formula & system & theory & remark & ¹¹⁵In nuclear quadrupole coupling constant (C_Q) [MHz] & η$_Q$ \\
\hline
glassy InGaZnO$_4$ & In atom (bonded to 6 O; 3.74 Å from the defect) at interstitial H (charge -1; as H on metal; nearest metals Zn at 1.8 Å, In at 1.8 Å, In at 2.6 Å, In at 3.2 Å and Ga at 3.3 Å) & DFT-r2SCAN & such values missed their lab check, which had only other elements; a learned potential made the glass; usually not the lowest form at this charge; includes a lasting rearrangement of the glass & -216 & 0.28 \\